DFT results

Within MACE-MPA-0 (machine-learned potential), Li2TiWO6 (R3) (remark: without LO-TO splitting) is found to have an ω_max(Γ) of 889 cm⁻¹.

Within LDA, GaAl2P3 (I-4m2) (under biaxial strain of +2% in the (100) plane) is found to have a hole conductivity effective mass (directional harmonic mean) of 0.293 m_e, an energy relative to the unstrained structure of 9.060 meV per atom and an average in-plane stress (tensile positive) of 3.574 GPa.

A two-dimensional crystal of SnSSe was studied in PBE, where its average distance from each atom to its closest neighbor equals 2.654 Å, its thickness between the outermost atoms equals 3.072 Å, its lattice parameter a equals 3.779 Å and its average Sn-site bond length (6 nearest neighbors) equals 2.669 Å.

Within PBE, anduoite (RuAs2) (-0.75% [010] uniaxial strain) (remark: doubtful) is found to have a hole conductivity effective mass (directional harmonic mean) of 0.194 m_e.

A two-dimensional crystal of In3Al2GaO6 was studied in PBEsol, where its conduction-band effective mass equals 1.47 m_e.

Within GLLB-SC, SiGe (C2/m) is found to have a hole conductivity effective mass (directional harmonic mean) of 0.148 m_e.

Within revPBE, CuRh2O4 (Fd-3m) ((001) in-plane biaxial strain of +1%, no out-of-plane cell relaxation) (remark: doubtful) is found to have a DOS within ~0.4 eV of EF of 0.672 states/eV per atom.

ordered CoGa0.5Al0.5 (P4/mmm) (under uniaxial strain of +3% in the [110] direction, other dimensions fixed) was studied in LDA, where its DOS within ~0.2 eV of EF equals 0.546 states/eV per atom and its average vF equals 2.516 10⁵ m/s.

Within HSE06, Sr2HfSnS6 (P-3m1) is found to have a calculated electronic band gap of 1.48 eV.

Within PBEsol, Hf2ZrCN2 (C2) (Imm2 ordering) is found to have a cell volume per atom of 11.8 A^3/atom.

Within PBEsol, Fe2Pt3Co3 (P4mm) (+1.6% biaxial strain in the (001) plane) is found to have a cell volume per atom of 12.7 A^3/atom.

Within PBE0, Cs6OBr4 (R-3c) is found to have a calculated direct band gap of 3.824 eV.